DFT results

diamond cubic Si in Fd-3m, Ag on Si's site, charge +1 / hybrid DFT (HSE06) (remark: rough, as its electronic state depends on the k-points) / Ag–Si distance to the 4 nearest Si neighbors 2.49 Å
4H-SiC, Ag incorporated on the C sublattice (AgC), 4H, hexagonal C site, charge state +3 / DFT (r2SCAN) / Ag–Si distance to the 4 nearest Si neighbors 2.31 Å / Ag–Si bond-stretching force constant (4 nearest Si neighbours) 10.3 eV/Å²